{"formula": "ordered In₀.₅Sc₀.₅BN₂", "sg": "P3m1, No. 156", "xc": "DFT-HSE06", "E_onset (α = 10 μm⁻¹) [eV]": 4.103, "reflectance at 589 nm [%]": 18.23, "refractive index at 589 nm": 2.490, "extinction coefficient κ (λ = 589 nm)": 0.000, "refractive index at 193 nm": 2.555, "extinction coefficient κ (λ = 193 nm)": 0.949}
{"formula": "K2SnSeTe", "sg": "P21/m", "xc": "mTASK", "remark": "doubtful", "E_onset (α = 10 μm⁻¹) [eV]": 1.972, "reflectance at 589 nm [%]": 31.60}
{"formula": "ZnLuAlSe4", "sg": "I-4", "case": "at 1 GPa", "xc": "HSEsol", "E_onset (α = 10 μm⁻¹) [eV]": 3.581, "reflectance at 589 nm [%]": 24.79, "refractive index at 589 nm": 2.983, "extinction coefficient κ (λ = 589 nm)": 0.000, "refractive index at 193 nm": 2.254, "extinction coefficient κ (λ = 193 nm)": 2.256}
{"formula": "BaSc₂Te₄O₁₂", "sg": "P-1, No. 2", "xc": "sX-LDA", "E_onset (α = 10 μm⁻¹) [eV]": 4.765, "reflectance at 589 nm [%]": 10.72, "refractive index at 589 nm": 1.973, "extinction coefficient κ (λ = 589 nm)": 0.000, "refractive index at 193 nm": 2.356, "extinction coefficient κ (λ = 193 nm)": 0.864}
{"formula": "La4GeZrO10", "sg": "Amm2", "case": "on the lattice of La4HfZrO10", "xc": "DFT-r2SCAN", "E_onset (α = 10 μm⁻¹) [eV]": 4.684, "reflectance at 589 nm [%]": 11.73, "refractive index at 589 nm": 2.042, "extinction coefficient κ (λ = 589 nm)": 0.000, "refractive index at 193 nm": 2.313, "extinction coefficient κ (λ = 193 nm)": 1.051}
{"formula": "PbZrO₃", "sg": "R-3c, No. 167", "xc": "TASK", "E_onset (α = 10 μm⁻¹) [eV]": 4.581, "reflectance at 589 nm [%]": 15.42, "refractive index at 589 nm": 2.293, "extinction coefficient κ (λ = 589 nm)": 0.000, "refractive index at 193 nm": 2.900, "extinction coefficient κ (λ = 193 nm)": 1.541, "measured": "PbZrO3 (Pbam): refractive index 2.18 (at 589 nm, middle principal value)"}
{"formula": "CsICl₆", "sg": "R-3, No. 148", "case": "-4.5% biaxial strain in the (0001) plane", "xc": "PBEsol+D3(BJ)", "E_onset (α = 10 μm⁻¹) [eV]": 2.372, "reflectance at 589 nm [%]": 27.15, "refractive index at 589 nm": 3.176, "extinction coefficient κ (λ = 589 nm)": 0.006, "refractive index at 193 nm": 1.316, "extinction coefficient κ (λ = 193 nm)": 0.000}
{"formula": "Hf₂TeOH₂Br₂", "sg": "Pm, No. 6", "xc": "evGW0@PBEsol", "E_onset (α = 10 μm⁻¹) [eV]": 3.061, "reflectance at 589 nm [%]": 20.56, "refractive index at 589 nm": 2.659, "extinction coefficient κ (λ = 589 nm)": 0.000, "refractive index at 193 nm": 2.537, "extinction coefficient κ (λ = 193 nm)": 1.667}
{"formula": "4H-ZnS", "case": "+0.5% biaxial strain in the (11-20) plane", "xc": "DFT-HSE06", "E_onset (α = 10 μm⁻¹) [eV]": 4.710, "reflectance at 589 nm [%]": 15.47, "refractive index at 589 nm": 2.296, "extinction coefficient κ (λ = 589 nm)": 0.000, "refractive index at 193 nm": 2.961, "extinction coefficient κ (λ = 193 nm)": 1.183, "measured": "unstrained ZnS (phase not stated): refractive index 2.37 (bulk value)"}
{"formula": "CsBrF₆", "sg": "R-3m, No. 166", "xc": "SCAN0", "E_onset (α = 10 μm⁻¹) [eV]": 6.172, "reflectance at 589 nm [%]": 5.786, "refractive index at 589 nm": 1.633, "extinction coefficient κ (λ = 589 nm)": 0.000, "refractive index at 193 nm": 2.912, "extinction coefficient κ (λ = 193 nm)": 1.156}
{"formula": "BeMnS2", "sg": "I-42d", "case": "at 1.5 GPa", "xc": "DFT-HSE06", "E_onset (α = 10 μm⁻¹) [eV]": 4.267, "reflectance at 589 nm [%]": 16.32, "refractive index at 589 nm": 2.356, "extinction coefficient κ (λ = 589 nm)": 0.000, "refractive index at 193 nm": 2.812, "extinction coefficient κ (λ = 193 nm)": 0.694}
{"formula": "CaHF", "sg": "P4/nmm, No. 129", "xc": "mBJ", "E_onset (α = 10 μm⁻¹) [eV]": 6.542, "reflectance at 589 nm [%]": 4.188, "refractive index at 589 nm": 1.515, "extinction coefficient κ (λ = 589 nm)": 0.000, "refractive index at 193 nm": 1.977, "extinction coefficient κ (λ = 193 nm)": 0.069}
{"formula": "B4BiAsSb2", "sg": "Amm2", "case": "+1.6% biaxial strain in the (001) plane", "xc": "evGW0@r2SCAN", "E_onset (α = 10 μm⁻¹) [eV]": 2.920, "reflectance at 589 nm [%]": 32.33, "refractive index at 589 nm": 3.635, "extinction coefficient κ (λ = 589 nm)": 0.072, "refractive index at 193 nm": 2.165, "extinction coefficient κ (λ = 193 nm)": 3.196}
{"formula": "RbKCdO₂", "sg": "I4mm, No. 107", "case": "+3% biaxial strain in the (001) plane, other dimensions held", "xc": "DFT-PBEsol", "E_onset (α = 10 μm⁻¹) [eV]": 2.951, "reflectance at 589 nm [%]": 13.25, "refractive index at 589 nm": 2.144, "extinction coefficient κ (λ = 589 nm)": 0.011, "refractive index at 193 nm": 1.463, "extinction coefficient κ (λ = 193 nm)": 0.723}
{"formula": "ZnTiO₃", "sg": "Pnma, No. 62", "xc": "DFT-PBEsol", "E_onset (α = 10 μm⁻¹) [eV]": 2.586, "reflectance at 589 nm [%]": 26.48, "refractive index at 589 nm": 3.120, "extinction coefficient κ (λ = 589 nm)": 0.000, "refractive index at 193 nm": 2.050, "extinction coefficient κ (λ = 193 nm)": 1.246}
{"formula": "Ba₂ZnF₆", "sg": "I4/mmm, No. 139", "xc": "DFT-HSE06", "E_onset (α = 10 μm⁻¹) [eV]": 8.617, "reflectance at 589 nm [%]": 4.230, "refractive index at 589 nm": 1.518, "extinction coefficient κ (λ = 589 nm)": 0.000, "refractive index at 193 nm": 1.621, "extinction coefficient κ (λ = 193 nm)": 0.000}